Simulation summary

formula	space group	case	theory	result
4H-SnS2	P63mc	Cu substituting for Sn, 1 in 8	TASK	net magnetic moment of the simulation cell (spin only) 1 Bohr magnetons; max. atomic spin moment m_s 0.275 Bohr magnetons
EuAgP	P63/mmc	Sb substituting for P, 1 in 8	PBEsol	unit cell dimension a 4.364 angstrom; lattice parameter c 7.825 angstrom; mean distance between the dopant and its 3 nearest neighbours 2.664 angstrom; volumetric strain based on volume per atom 2.768 %
PtAu₄	I4/m, #87	neutral gold-on-platinum antisite, 30-atom host supercell, Pt-rich regime	PBEsol	E_form -0.2 eV
Sr₄GeTeI₂	P2/m, #10	substitutional antimony impurity at the germanium site, substituted fraction x = 1/4	HSE06	calculated largest spacing between adjacent energy levels near the Fermi level 0.705 eV; calculated energy gap between occupied and unoccupied states 0.000 eV
Sc₅Fe	C2/m, #12	(100) surface plane, 10.2 Å thick layer	r2SCAN	surface formation energy 1.1 J m⁻²
U₂SbAsSe₂	P2₁/m, #11	(010) surface plane, 8.0 Å thick layer	LDA	D(E) averaged from about 0.2 eV below to about 0.2 eV above E_F 2.768 states/eV per atom; spin polarisation in the vicinity of the Fermi level 82.45 %; max. atomic spin moment m_s 2.038 Bohr magnetons
ordered MoS₀.₅SeTe₀.₅	Cm, #8	nanosheet, 3 ML	HISS	calculated energy gap 1.4 eV
Ba₂TbSbO₆	Fm-3m, #225	substitutional indium impurity at the terbium site, substituted fraction x = 1/4	TASK	net magnetic moment of the simulation cell (spin only) 18 Bohr magnetons; max. atomic spin moment m_s 5.825 Bohr magnetons
Ni₄Ag₅	I4/mmm, #139	-	HSE06	net spin moment 0.3 μB per atom
SrWGaO₅	C2/c, #15	(010) surface plane, 9.1 Å thick layer	PBEsol	electron affinity (EA) 3.6 eV
Na₂HgF₄	C2/m, #12	-	vdW-DF-cx	calculated E_g^dir 3.033 eV
Hf₂Pt₃	Fmmm, #69	-	optPBE-vdW	D(E) averaged from about 0.4 eV below to about 0.4 eV above E_F 0.474 states/eV per atom